crystal; space group; method; crystal density [g/cm3]; cohesive energy Ec [eV per atom]; density of states at the Fermi level [per eV per atom]
GdCo2RhB2; Cmmm; r2SCAN; 9.50; 5.71; 0.288